DFT results

SmPdSi (space group Pnma) by r2SCAN meta-GGA => field gradient Vzz (Pd) 5.81 ×10²¹ V/m², field gradient's asymmetry (Pd) 0.49, quadrupole coupling size (Pd) 92.8 MHz, highest NQR line (Pd) 26.7 MHz, field gradient Vzz (Si) 2.44 ×10²¹ V/m², field gradient's asymmetry (Si) 0.01
Hf2Ga2Al (space group Fdd2) by r2SCAN meta-GGA => field gradient Vzz (Hf) -7.20 ×10²¹ V/m², field gradient's asymmetry (Hf) 0.80, quadrupole coupling size (Hf) 587 MHz, highest NQR line (Hf) 117 MHz, field gradient Vzz (Ga) 6.89 ×10²¹ V/m², field gradient's asymmetry (Ga) 0.52
Ag₂TeSeS₂ (space group Cc) by r²SCAN+rVV10 => field gradient Vzz (Te) -28.7 ×10²¹ V/m², field gradient's asymmetry (Te) 0.35, field gradient Vzz (Se) 43.2 ×10²¹ V/m², field gradient's asymmetry (Se) 0.14
BaSrRhCu (space group R3m) by r²SCAN+rVV10 => field gradient Vzz (Ba) -7.54 ×10²¹ V/m², field gradient's asymmetry (Ba) 0.00, quadrupole coupling size (Ba) 43.0 MHz, highest NQR line (Ba) 21.5 MHz, field gradient Vzz (Sr) -1.59 ×10²¹ V/m², field gradient's asymmetry (Sr) 0.00
Be₂PbK₂F₈ (space group R3̄m) by r2SCAN meta-GGA => field gradient Vzz (Be) -0.072 ×10²¹ V/m², field gradient's asymmetry (Be) 0.00, quadrupole coupling size (Be) 0.091 MHz, highest NQR line (Be) 0.046 MHz
C₁₁H₁₅CrN₂O₁₀ (space group C2/c) by r²SCAN+rVV10 => field gradient Vzz (Cr) -2.51 ×10²¹ V/m², field gradient's asymmetry (Cr) 0.95, quadrupole coupling size (Cr) 9.10 MHz, highest NQR line (Cr) 5.19 MHz
C₁₄H₁₀CuN₆O₄ (space group Cc) by r²SCAN+rVV10 => field gradient Vzz (Cu) -16.6 ×10²¹ V/m², field gradient's asymmetry (Cu) 0.06, quadrupole coupling size (Cu) 88.6 MHz, highest NQR line (Cu) 44.3 MHz
ZnMn2O4 (space group I41/amd) by r²SCAN+U => field gradient Vzz (Zn) -1.15 ×10²¹ V/m², field gradient's asymmetry (Zn) 0.31, quadrupole coupling size (Zn) 3.40 MHz, highest NQR line (Zn) 1.00 MHz, field gradient Vzz (Mn) 1.72 ×10²¹ V/m², field gradient's asymmetry (Mn) 0.34
AlCuGe₂S₆ (space group C2/c) by r2SCAN meta-GGA => field gradient Vzz (Cu) -1.13 ×10²¹ V/m², field gradient's asymmetry (Cu) 0.36, quadrupole coupling size (Cu) 6.03 MHz, highest NQR line (Cu) 3.08 MHz, field gradient Vzz (Al) 0.99 ×10²¹ V/m², field gradient's asymmetry (Al) 0.92
InSnTe2 (space group R-3m) by r²SCAN+rVV10 => field gradient Vzz (In) 0.10 ×10²¹ V/m², field gradient's asymmetry (In) 0.00, quadrupole coupling size (In) 1.82 MHz, highest NQR line (In) 0.303 MHz, field gradient Vzz (Sn) -0.62 ×10²¹ V/m², field gradient's asymmetry (Sn) 0.00
MgHf2Ru5B2 (space group P4/mbm) by r2SCAN meta-GGA => field gradient Vzz (Mg) -0.34 ×10²¹ V/m², field gradient's asymmetry (Mg) 0.00, quadrupole coupling size (Mg) 1.63 MHz, highest NQR line (Mg) 0.490 MHz, field gradient Vzz (Hf) 8.56 ×10²¹ V/m², field gradient's asymmetry (Hf) 0.51
Au₂PdBa₂ (space group C2/m) by r2SCAN meta-GGA => field gradient Vzz (Pd) 9.35 ×10²¹ V/m², field gradient's asymmetry (Pd) 0.30, quadrupole coupling size (Pd) 149 MHz, highest NQR line (Pd) 44.0 MHz
Au₄Ag₃Mg (space group I4/mmm) by r2SCAN meta-GGA => field gradient Vzz (Mg) -0.28 ×10²¹ V/m², field gradient's asymmetry (Mg) 0.00, quadrupole coupling size (Mg) 1.34 MHz, highest NQR line (Mg) 0.401 MHz
AlAuNiHf (space group P3̄m1) by r2SCAN meta-GGA => field gradient Vzz (Hf) -12.0 ×10²¹ V/m², field gradient's asymmetry (Hf) 0.00, quadrupole coupling size (Hf) 978 MHz, highest NQR line (Hf) 209 MHz, field gradient Vzz (Ni) 1.67 ×10²¹ V/m², field gradient's asymmetry (Ni) 0.00
SnPtSm (space group P6̄2m) by r2SCAN meta-GGA => field gradient Vzz (Sn) 8.21 ×10²¹ V/m², field gradient's asymmetry (Sn) 0.39
BaPb(SO4)2 (space group Pmc21) by r2SCAN meta-GGA => field gradient Vzz (Ba) -9.66 ×10²¹ V/m², field gradient's asymmetry (Ba) 0.24, quadrupole coupling size (Ba) 55.1 MHz, highest NQR line (Ba) 27.8 MHz, field gradient Vzz (Pb) -3.86 ×10²¹ V/m², field gradient's asymmetry (Pb) 0.77
Hf₆GaN₃ (space group P2₁/m) by r2SCAN meta-GGA => field gradient Vzz (Ga) 10.4 ×10²¹ V/m², field gradient's asymmetry (Ga) 0.40, quadrupole coupling size (Ga) 43.1 MHz, highest NQR line (Ga) 22.1 MHz
PbLi₂SiSe₄ (space group Cm) by r2SCAN meta-GGA => field gradient Vzz (Li) 0.163 ×10²¹ V/m², field gradient's asymmetry (Li) 0.03, quadrupole coupling size (Li) 0.158 MHz, highest NQR line (Li) 0.079 MHz, field gradient Vzz (Pb) -3.82 ×10²¹ V/m², field gradient's asymmetry (Pb) 0.53
Au₈Mn (space group I4/mmm) by r2SCAN meta-GGA => field gradient Vzz (Mn) -0.51 ×10²¹ V/m², field gradient's asymmetry (Mn) 0.43, quadrupole coupling size (Mn) 4.04 MHz, highest NQR line (Mn) 1.17 MHz
PHSF2 (space group P21/c) by r²SCAN+rVV10 => field gradient Vzz (S) 16.3 ×10²¹ V/m², field gradient's asymmetry (S) 0.15, quadrupole coupling size (S) 27.3 MHz, highest NQR line (S) 13.7 MHz
WMo3Se8 (space group P-6m2) by r²SCAN+rVV10 => field gradient Vzz (W) -17.5 ×10²¹ V/m², field gradient's asymmetry (W) 0.00
Nb2RuSi2 (space group C2/m) by r2SCAN meta-GGA => field gradient Vzz (Ru) 3.76 ×10²¹ V/m², field gradient's asymmetry (Ru) 0.43, quadrupole coupling size (Ru) 41.8 MHz, highest NQR line (Ru) 12.1 MHz
C8H6N2O5W (space group P-1) by r²SCAN+rVV10 => field gradient Vzz (W) -2.72 ×10²¹ V/m², field gradient's asymmetry (W) 0.76
C₁₃H₁₇BrO₅S (space group P2₁) by r²SCAN+rVV10 => field gradient Vzz (S) 7.80 ×10²¹ V/m², field gradient's asymmetry (S) 0.15, quadrupole coupling size (S) 13.1 MHz, highest NQR line (S) 6.57 MHz, field gradient Vzz (Br) 64.3 ×10²¹ V/m², field gradient's asymmetry (Br) 0.03